Relaxed structures from a DFT study of CH2CH2OH adsorbed on Mo(110) precovered with 10.7 F per nm²

They can include metastable forms and reference structures, such as a clean host or a free molecule. Learned potentials proposed many of the starting structures, and made any amorphous part.

A slab (C2F12H5Mo64O), relaxed in rev-vdW-DF2 with the first 32 atoms held:
84
Lattice="10.9074 0 0 -3.6358 10.2836 0 0 0 22.5" pbc="T T F"
Mo 0 0 6
Mo 2.727 0 6
Mo 5.454 0 6
Mo 8.181 0 6
Mo -0.909 2.571 6
Mo 1.818 2.571 6
Mo 4.545 2.571 6
Mo 7.272 2.571 6
Mo -1.818 5.142 6
Mo 0.909 5.142 6
Mo 3.636 5.142 6
Mo 6.363 5.142 6
Mo -2.727 7.713 6
Mo 0 7.713 6
Mo 2.727 7.713 6
Mo 5.454 7.713 6
Mo 0.909 1.285 8.226
Mo 3.636 1.285 8.226
Mo 6.363 1.285 8.226
Mo 9.089 1.285 8.226
Mo 0 3.856 8.226
Mo 2.727 3.856 8.226
Mo 5.454 3.856 8.226
Mo 8.181 3.856 8.226
Mo -0.909 6.427 8.226
Mo 1.818 6.427 8.226
Mo 4.545 6.427 8.226
Mo 7.272 6.427 8.226
Mo -1.818 8.998 8.226
Mo 0.909 8.998 8.226
Mo 3.636 8.998 8.226
Mo 6.363 8.998 8.226
Mo 5.467 0.006 10.448
Mo 7.296 2.555 10.424
Mo 0.924 5.124 10.422
Mo 2.719 7.696 10.449
Mo 5.461 7.704 10.418
Mo 0.02 0.005 10.495
Mo 8.207 0.002 10.455
Mo 4.555 2.546 10.479
Mo -0.886 2.568 10.509
Mo 1.807 2.575 10.461
Mo 3.637 5.14 10.511
Mo 6.35 5.117 10.467
Mo 9.08 5.143 10.492
Mo -0.012 7.703 10.467
Mo 8.167 7.693 10.488
Mo -0.897 10.277 10.457
Mo 3.745 8.875 12.541
Mo 3.644 1.323 12.59
Mo 5.641 3.683 12.645
Mo 2.683 3.824 12.64
Mo 0.07 3.884 12.624
Mo 8.157 3.858 12.622
Mo -0.759 6.363 12.623
Mo 4.571 6.397 12.601
Mo -1.721 9.028 12.639
Mo 1.042 1.159 12.724
Mo 9.014 1.238 12.708
Mo 6.435 1.272 12.671
Mo 1.725 6.535 12.686
Mo 7.197 6.506 12.671
Mo 1.051 8.989 12.674
Mo 6.384 8.966 12.656
F 10.274 0.346 14.132
F 4.871 0.459 14.09
F 3.982 2.985 14.087
F 9.449 2.994 14.051
F 5.568 5.291 14.113
F 8.23 5.367 14.117
F 2.995 5.526 14.059
F 1.179 2.963 14.176
F -1.379 7.61 14.197
F 1.93 0.091 14.327
F 7.639 0.981 14.35
F 6.744 7.805 14.354
C 1.443 7.925 14.684
O 3.843 8.353 14.72
H 1.235 6.854 14.911
H 0.514 8.409 15.037
H 4.626 8.596 15.253
C 2.608 8.42 15.517
H 2.459 9.468 15.813
H 2.779 7.8 16.411
